Simulation summary

tetragonal Ca$_2$NiGa$_3$Al$_4$ [P-4m2, tetragonal] | r2SCAN+rVV10 | calculated VBM–CBM gap: 0.0 eV
orthorhombic Mg$_5$Ir$_6$Al [Immm, orthorhombic] | HSE06 | calculated VBM–CBM gap: 0.0 eV
orthorhombic C$_3$H$_{20}$N$_4$S$_{10}$ [Fmm2, orthorhombic], at 0.5 GPa | r2SCAN+D3(BJ) | calculated VBM–CBM gap: 1.8 eV
rhombohedral Au$_3$In$_2$ [R-3m, rhombohedral] | HSE06 | calculated VBM–CBM gap: 0.0 eV